Crystal, Space group, System, Theory, Result
K5CuSe3, P-62m, -, PET-OMat-S (machine-learned potential), energy of formation -0.86 eV per atom
TiIrO4 (titanium iridium oxide), Pmmm, +2% uniaxial strain along [010], PBE, volume 11.0 Å³ per atom